With r2SCAN+U, we obtain for monoclinic MoMnSr2O6 in P21/c, No. 14 a me* of 3.00 m0.
Calculations on triclinic AgSeO4 in P-1, No. 2 with r2SCAN yield a B/G of 2.13, a longitudinal wave velocity of 3.16 km s⁻¹, a sound velocity vT (shear mode) of 1.70 km s⁻¹, a mean sound speed of 1.89 km s⁻¹, a θ_Debye of 227 K and a κL,min of 0.59 W m-1 K-1.
With r2SCAN, we obtain for trigonal Zn2Cu2Eu3P4 in P-3m1, No. 164 an enthalpy of formation of -1.0 eV per atom.
Calculations on orthorhombic Ni6Y5 in Cmmm, No. 65 with r2SCAN yield a plasma frequency ωp of 3.26 eV, an RMS Fermi velocity of 3.36 ×10⁵ m/s, a ρλ of 17.0 ×10⁻¹⁶ Ω m², a minimum plasma frequency of 1.99 eV, a largest principal plasma frequency of 3.86 eV and a ρ × λ (best axis) of 12.8 ×10⁻¹⁶ Ω m².
Calculations on Tl2MnTe2 in Ibam with r2SCAN+rVV10 yield a magnitude of ms(Mn) with SOC of 4.23 μ_B.
Calculations on Mn2(CO3)3 in P-1 with r2SCAN+U shifted to the HSE06 gap yield a calculated absorption threshold measured from the band-gap energy of 0.15 eV, a direct absorption onset at α = 10 μm⁻¹ of 2.67 eV, a direct optical absorption coefficient α at λ = 589 nm of 0.00 per μm and an ideal solar cell efficiency η (thickness L = 0.5 μm, direct absorption) of 10.3 %.
With r2SCAN+U+rVV10 shifted to the HSE06 gap, we obtain for KTlCoCl4 in P21/m a long-wavelength limit of the optical refractive index n∞ of 1.79, a high-frequency relative permittivity of 3.22, a real part of the complex refractive index at 589 nm of 1.83, a static electronic birefringence of 0.036, a birefringence Δn at 589 nm of 0.038 and a V-number of 30.
Calculations on cubic Ga4Ni13Sc6 in Im-3m, No. 229 with r2SCAN yield a number of electrons in occupied 3d states per Sc atom of 1.9, a mean energy of the filled scandium 3d states measured from the Fermi level of -2.45 eV, a number of electrons in occupied 3d states per Ni atom of 8.9, a mean energy of the filled nickel 3d states measured from the Fermi level of -2.23 eV, a number of electrons in occupied 4s states per Ga atom of 1.3 and a mean energy of the filled gallium 4s states measured from the Fermi level of -7.48 eV.